Compound	Symmetry	System	Functional	Result
CrCaO4	I41/amd	-	HSE06, on the structure from r2SCAN	ε∞ (HSE06) 3.26
VLaO4	I41/a	-	r2SCAN+rVV10	maximum acousto-optic figure of merit M2 for longitudinal waves 2.27 10⁻¹⁵ s³/kg; largest Brillouin scattering figure of merit n⁷p²/ρv 93.0 10⁻⁹ m² s/kg; pressure derivative of the average refractive index (dn/dP) 3.63 10⁻³ per GPa; maximum stress-optic constant C 9.47 per TPa
CdSnSb2	I-42d	-	the RPA on the volume (on r2SCAN's orbitals)	equilibrium volume V0 within the random phase approximation (RPA) 33.79 Å^3/atom
Bi2Mg2La(10-12) surface	P-3m1	-	r2SCAN	workfunction 3.57 eV
Y2O2Se	I4/mmm	(103) surface	r2SCAN+rVV10	surface energy σ 1.04 J/m²
AlV6Ge(201) surface	Pm-3	-	r2SCAN	surface energy σ 2.29 J/m²
Cd4OF6	P42/nmc	-	r2SCAN	mass density 6.31 g/cm³; E_hull (compound itself excluded from the hull) -4 meV/atom; cohesive energy per atom 3.40 eV atom⁻¹
Zr4TlC2	Cmcm	-	r2SCAN	enthalpy of formation -0.66 eV atom⁻¹